Simulation summary

According to r2SCAN, Sr2Rh2Sb (space group C2/c) has a nearest neighbours (Rh–Sb) of 2.66 Å and a nearest neighbours (Sr–Rh) of 3.15 Å. According to r2SCAN, Cs2Rb3NpO6 (space group C2/m) has a nearest neighbours (Np–O) of 2.03 Å, a nearest neighbours (Rb–O) of 2.78 Å and a nearest neighbours (Cs–O) of 3.00 Å. According to r2SCAN, PbGe4Se5 (space group C2/m) has a nearest neighbours (Ge–Se) of 2.68 Å and a nearest neighbours (Pb–Se) of 3.00 Å. According to r2SCAN, La2Zn4AlSi3 (space group P-4m2) has a nearest neighbours (Zn–Si) of 2.42 Å, a nearest neighbours (Zn–Al) of 2.54 Å and a nearest neighbours (La–Si) of 3.25 Å. At the r2SCAN level, Sc6InGa (space group Pm-3) shows a nearest neighbours (Sc–Sc) of 2.76 Å, a nearest neighbours (Sc–Ga) of 3.13 Å and a nearest neighbours (Sc–In) of 3.15 Å. At the r2SCAN level, Ni12CuZn3 (space group P4/mmm) shows a nearest neighbours (Ni–Cu) of 2.47 Å, a nearest neighbours (Ni–Ni) of 2.47 Å and a nearest neighbours (Ni–Zn) of 2.49 Å. At the r2SCAN level, Ho11In6Si4 (space group I4/mmm) shows a nearest neighbours (Ho–Si) of 2.79 Å, a nearest neighbours (In–In) of 2.92 Å and a nearest neighbours (Ho–In) of 3.06 Å. According to r2SCAN, Ca2Pd5SnGe2 (space group P4/mbm) has a nearest neighbours (Pd–Ge) of 2.52 Å, a nearest neighbours (Pd–Sn) of 2.81 Å and a nearest neighbours (Ca–Ge) of 2.91 Å. According to r2SCAN+U, Na2NpVO6 (space group C2/m) has a nearest neighbours (V–O) of 1.82 Å, a nearest neighbours (Np–O) of 2.00 Å and a nearest neighbours (Na–O) of 2.36 Å. According to r2SCAN+U+rVV10, Tl2GaVCl6 (space group P-1) has a nearest neighbours (V–Cl) of 2.39 Å, a nearest neighbours (Ga–Cl) of 2.85 Å and a nearest neighbours (Tl–Cl) of 3.20 Å. At the r2SCAN+rVV10 level, C22H26F6N6O8PtS2 (space group P-1) shows a nearest neighbours (N–H) of 1.01 Å, a nearest neighbours (H–C) of 1.08 Å, a nearest neighbours (N–C) of 1.28 Å, a nearest neighbours (C–O) of 1.32 Å, a nearest neighbours (C–F) of 1.34 Å and a nearest neighbours (C–C) of 1.39 Å. At the r2SCAN+U level, BaPuCl6 (space group R-3) shows a nearest neighbours (Pu–Cl) of 2.61 Å and a nearest neighbours (Ba–Cl) of 3.10 Å.